Calculated properties

Within r2SCAN, Pt3Pd2Ti3 [No. 71] is found to have a volume of 15.4 Å³ per atom. Within r2SCAN, InNb4C2N [No. 187] is found to have a colour CIELAB (L*) of 77, a colour CIELAB (a*) of 0.00, a colour CIELAB (b*) of 1 and a colour CIELAB (C*) of 1. Within r²SCAN+rVV10, Mo2CrSe4S2 [No. 7] is found to have a volume of 19.4 Å³ per atom. Within r2SCAN, GaFeMo2N [No. 123] is found to have an electrons per atom (filled shells, Ga 4p) of 2.3, a band centre from the Fermi level (filled shells, Ga 4p) of -3.57 eV, an electrons per atom (filled shells, N 2p) of 4.0 and a band centre from the Fermi level (filled shells, N 2p) of -7.00 eV. Rh2CoV3 [No. 65] was studied in r2SCAN, where its elastic constant (C44) equals 112 GPa, its elastic constant (C55) equals 125 GPa and its elastic constant (C66) equals 127 GPa. Within r²SCAN+rVV10, Sr3SiAs4 [No. 62] is found to have a mean electron effective mass of 1.40 electron masses. Within r²SCAN+rVV10, SnBa2S4 [No. 14] is found to have an electrons per atom (filled shells, Ba 5p) of 6.0, a band centre from the valence band top (filled shells, Ba 5p) of -12.05 eV, an electrons per atom (filled shells, Sn 5s) of 1.2, a band centre from the valence band top (filled shells, Sn 5s) of -8.12 eV, an electrons per atom (filled shells, Sn 5p) of 2.1 and an electrons per atom (filled shells, S 3p) of 5.0. Sc3PdAg3O8 [No. 12] was studied in r2SCAN, where its mean Bader basin volume (Ag) equals 22.5 Å³, its mean Bader basin volume (Pd) equals 11.3 Å³, its mean Bader basin volume (Sc) equals 8.4 Å³ and its mean Bader basin volume (O) equals 13.7 Å³. Within r²SCAN+rVV10 shifted to the HSE06 gap, Pm2CeTl3S6 [No. 12] is found to have a refractive index at long wavelengths of 2.37, an electronic permittivity of 5.61, a refractive index at 589 nm of 2.46, a birefringence at long wavelengths of 0.018, a birefringence at 589 nm of 0.017 and an onset of direct absorption at 1 per μm of 2.75 eV. FeLa3C4 [No. 12] was studied in r2SCAN, where its resistivity times mean free path along worst axis equals 42.9 ×10⁻¹⁶ Ω m² and its spin polarisation of current equals -33 %. Sc5Ni2Ge [I4/mcm] was studied in r2SCAN (remark: metallic, and in good metals electrons carry most of the heat), where its bulk over shear modulus equals 3.09, its longitudinal sound speed equals 5.19 km/s, its transverse sound speed equals 2.47 km/s, its mean sound speed equals 2.78 km/s, its Debye temperature equals 312 K and its minimum lattice thermal conductivity equals 0.80 W/(m K). Within r²SCAN+rVV10, C6H4Ag2N4 [No. 14] is found to have a field gradient Vzz (Ag) of -25.2 ×10²¹ V/m² and a field gradient's asymmetry (Ag) of 0.20.